DFT results

formula	space group	system	theory	result
Ba6 Ir1 O2	#12	-	r²SCAN+rVV10	mean Bader charge (Ba) 0.83 e; mean Bader charge (Ir) -2.04 e; mean Bader charge (O) -1.47 e
La2 Pd1 Sn3	#8	119Sn Mössbauer spectrum	DFT-r2SCAN	mean isomer shift against CaSnO3 or SnO2 2.04 mm/s
Br7 Se1 Ta3	#156	-	DFT-HSE06	computed least direct gap 1.52 eV; computed band gap with spin-orbit coupling 1.53 eV; computed least direct gap with spin-orbit coupling 1.53 eV
Pm2 Rb3 Sc1 Te6	#12	-	r²SCAN+rVV10 shifted to the HSE06 gap	refractive index at long wavelengths 2.53; electronic permittivity 6.39; refractive index at 589 nm 2.92; birefringence at long wavelengths 0.192; birefringence at 589 nm 0.402; onset of direct absorption at 1 per μm 2.48 eV
Ag2 Cl6 Ru1	#2	-	r²SCAN+rVV10	energy above hull 0.0 meV/atom; cohesive energy 3.07 eV/atom; density 4.43 g/cm³
C$_{15}$H$_{13}$MnNO$_5$	#2	-	r²SCAN+rVV10	electron effective mass 3.70 electron masses
Ti4Ni2Pd3	C2/m	-	DFT-r2SCAN	plasma frequency 2.98 eV; rms Fermi velocity 2.32 ×10⁵ m/s; resistivity times mean free path 14.7 ×10⁻¹⁶ Ω m²; lowest plasma frequency 2.56 eV; highest plasma frequency 3.42 eV; resistivity times mean free path along best axis 13.3 ×10⁻¹⁶ Ω m²
La3YO6	R-3	-	r²SCAN shifted to the HSE06 gap	refractive index at 589 nm (across c) 1.97; refractive index at 589 nm (along c) 1.96
In1 Mo2 O8 Y1	#164	-	r²SCAN+U shifted to the HSE06 gap	refractive index at long wavelengths 1.93; electronic permittivity 3.74; refractive index at 589 nm 2.00; birefringence at long wavelengths 0.028; birefringence at 589 nm 0.020; Abbe number 21
Al1 Co2 Zr6	#71	-	DFT-r2SCAN	electrons per atom (filled shells, Zr 4d) 3.1; band centre from the Fermi level (filled shells, Zr 4d) -1.78 eV; electrons per atom (filled shells, Co 3d) 7.9; band centre from the Fermi level (filled shells, Co 3d) -2.11 eV; electrons per atom (filled shells, Al 3p) 2.5; band centre from the Fermi level (filled shells, Al 3p) -2.28 eV
Cs3 F6 W1	#128	-	r²SCAN+U	Curie Weiss temperature -0.32 K
La1 Pt1 Zn4	#51	-	DFT-r2SCAN	nearest neighbours (Pt–Zn) 2.43 Å; nearest neighbours (Zn–Zn) 2.79 Å; nearest neighbours (La–Pt) 2.89 Å
Y3Ga3Ge2	Cmcm	-	DFT-r2SCAN	electrons per atom (filled shells, Ge 4s) 1.2; band centre from the Fermi level (filled shells, Ge 4s) -9.45 eV; electrons per atom (filled shells, Ge 4p) 3.0; band centre from the Fermi level (filled shells, Ge 4p) -3.44 eV
N2 Pr4 Se3	#15	-	DFT-r2SCAN	mean Bader basin volume (Pr) 20.7 Å³; mean Bader basin volume (N) 17.6 Å³; mean Bader basin volume (Se) 35.1 Å³
Ba1 Ir1 Si2	#166	-	DFT-r2SCAN	nearest neighbours (Ir–Si) 2.45 Å; nearest neighbours (Ba–Si) 3.34 Å
C2 Hf3 S1	#194	-	DFT-r2SCAN	interband ε2 (0.5 eV) 43; interband ε2 (0.75 eV) 44; interband ε2 (1 eV) 31; interband ε2 (1.25 eV) 22; interband ε2 (1.5 eV) 21; interband ε2 (2 eV) 16
Li2Co12P7	P-6	-	DFT-r2SCAN	electrons per atom (filled shells, Co 3d) 8.0; band centre from the Fermi level (filled shells, Co 3d) -2.20 eV; electrons per atom (filled shells, P 3p) 3.8; band centre from the Fermi level (filled shells, P 3p) -5.41 eV
Cl4 Cs3 In1	#63	-	r²SCAN+rVV10	nearest neighbours (In–Cl) 2.92 Å; nearest neighbours (Cs–Cl) 3.43 Å
Ag1 Ce1 K1 S3	#63	-	r²SCAN+rVV10	volume 24.7 Å³ per atom
Be4 Cl1 H7	#31	-	DFT-r2SCAN	hole mass (along b) 1.9 m_e; hole mass (along a) 7.3 m_e; hole mass (along c) 20 m_e
U2SbO2	I4/mmm	-	DFT-r2SCAN	site moments (U) 2.00 μB; site moments (Sb) -0.10 μB; site moments (O) -0.05 μB
U2S3I2	C2/m	-	r²SCAN+rVV10	magnetisation 0.25 T
CaCl2	P42/mnm	-	r²SCAN+rVV10	nearest neighbours (Ca–Cl) 2.72 Å
Mg2 Sc1 Zn3	#123	-	DFT-r2SCAN	site moments (Sc) 0.22 μB